compound  space group  method  result
La4Pt3Ag  Pmm2  r2SCAN  elastic constant C11 101 GPa; elastic constant C12 60.9 GPa; elastic constant C13 64.8 GPa; elastic constant C22 99.7 GPa; elastic constant C23 76.8 GPa; elastic constant C33 101 GPa
monoclinic Au₂AgLa₈  C2/m, #12  r2SCAN  elastic constant C44 21.9 GPa; elastic constant C55 11.5 GPa; elastic constant C66 20.0 GPa; elastic constant C15 -1.1 GPa; elastic constant C25 -2.9 GPa; elastic constant C35 -4.6 GPa
triclinic Zr₄O₅N₂  P1, #1  r2SCAN  elastic constant C45 -28.3 GPa; elastic constant C46 -0.1 GPa; elastic constant C56 -1.0 GPa
C14H13NO4  Pc  r2SCAN+rVV10  elastic constant C46 3.6 GPa
tetragonal Fe₂Ca₃O₅Cl₂  I4/mmm, #139  r2SCAN+U+rVV10  elastic constant C11 173 GPa; elastic constant C12 120 GPa; elastic constant C13 48.5 GPa; elastic constant C33 85.0 GPa; elastic constant C44 44.6 GPa; elastic constant C66 85.9 GPa
orthorhombic La₃Se₂S  Immm, #71  r2SCAN+rVV10  elastic constant C11 127 GPa; elastic constant C12 21.9 GPa; elastic constant C13 88.4 GPa; elastic constant C22 194 GPa; elastic constant C23 21.7 GPa; elastic constant C33 127 GPa
monoclinic Ti₃La₂O₉  C2/m, #12  r2SCAN  elastic constant C44 88.8 GPa; elastic constant C55 88.5 GPa; elastic constant C66 114 GPa; elastic constant C15 2.2 GPa; elastic constant C25 1.7 GPa; elastic constant C35 -0.8 GPa
triclinic Cr₄OF₁₁  P1, #1  r2SCAN+U  elastic constant C24 19.4 GPa; elastic constant C25 0.6 GPa; elastic constant C26 2.8 GPa; elastic constant C34 -6.4 GPa; elastic constant C35 -2.2 GPa; elastic constant C36 1.1 GPa
triclinic Cr₂Ba₃O₇  P-1, #2  r2SCAN+U  elastic constant C44 46.0 GPa; elastic constant C55 47.4 GPa; elastic constant C66 97.5 GPa; elastic constant C14 1.0 GPa; elastic constant C15 -2.9 GPa; elastic constant C16 11.4 GPa
SrAu6Ge  R-3m  r2SCAN  elastic constant C11 145 GPa; elastic constant C12 85.5 GPa; elastic constant C13 67.6 GPa; elastic constant C33 112 GPa; elastic constant C44 1.2 GPa; elastic constant C14 -2.9 GPa
trigonal HfSc₃C₂Se₂  P3m1, #156  r2SCAN  elastic constant C11 263 GPa; elastic constant C12 69.1 GPa; elastic constant C13 68.0 GPa; elastic constant C33 264 GPa; elastic constant C44 98.1 GPa; elastic constant C14 -1.8 GPa
tetragonal UTl₄O₅  I4/m, #87  r2SCAN  elastic constant C16 -0.7 GPa